First-principles data

crystal & symmetry & functional & reflectance (450 nm) [%] & reflectance (550 nm) [%] & reflectance (633 nm) [%] & reflectance (650 nm) [%] \\
\hline
Li2PdPtH6 & R-3 & r²SCAN & 67 & 52 & 42 & 44 \\
YNiCu2 & R3m & r²SCAN & 58 & 58 & 64 & 64 \\
Cu2SnSiAs4 & I-4 & r²SCAN & 31 & 26 & 30 & 30 \\
La6Ag5Al & Cmmm & r²SCAN & 50 & 52 & 57 & 58 \\
Ti2Al & P6_3/mmc & r²SCAN & 54 & 52 & 54 & 53 \\
LaRhPd & Imma & r²SCAN & 52 & 54 & 60 & 60 \\
Pd8AgSn2 & Immm & r²SCAN & 56 & 60 & 63 & 63 \\
NiSn4 & P4/mmm & r²SCAN & 68 & 69 & 74 & 74 \\
Ti3Ir & Fm-3m & r²SCAN & 50 & 56 & 57 & 56 \\
Ti2CoRh & P4/mmm & r²SCAN & 51 & 44 & 46 & 47 \\
Zr2Al3Si2 & C2/m & r²SCAN & 52 & 51 & 52 & 53 \\
ZnGaSnSb3 & Imm2 & r²SCAN+rVV10 & 45 & 41 & 42 & 42 \\
Sr2Zn5Sn & Cmcm & r²SCAN & 51 & 61 & 58 & 57 \\
MgZrAu2 & Fm-3m & r²SCAN & 34 & 44 & 49 & 49 \\
MgZr2 & Cmcm & r²SCAN & 57 & 55 & 58 & 59 \\
BiRhS2 & P3m1 & r²SCAN+rVV10 & 46 & 49 & 48 & 49 \\